We ran PET-OMAD-S (machine-learned potential) on tetragonal O₂TeY₂ (I4/mmm, No. 139) (-0.8% biaxial strain in the (110) plane) and found that its mean lattice thermal conductivity at 300 K is 12.43 W/(m K), its lattice thermal conductivity across the c axis at 300 K is 15.54 W/(m K), its lattice thermal conductivity along the c axis at 300 K is 6.207 W/(m K) and its mean lattice thermal conductivity at 300 K with a single isotope of each element is 12.69 W/(m K). When monoclinic BeSe₂Te₃Zn₄ (Cm, No. 8) (at 1 GPa) is calculated with r2SCAN, the longest distance from Te to its first shell of neighbours is 2.632 Å and the change in volume is -1.677 %.